Calculated properties

3C-SiC [F-43m], interstitial Al / DD-RSH-CAM (remark: this charge state isn't settled) / d_min(Al–C), q = +3 1.89 Å / d_min(Al–C), q = +2 1.89 Å / d_min(Al–C), q = +1 1.89 Å
diamond (C), interstitial Al (Alᵢ) / HSE06 / d_min(Al–C), q = +3 1.72 Å / d_min(Al–C), q = +2 1.70 Å / d_min(Al–C), q = +1 1.73 Å / d_min(Al–C), q = 0 1.82 Å / d_min(Al–C), q = -1 1.76 Å / d_min(Al–C), q = -2 1.78 Å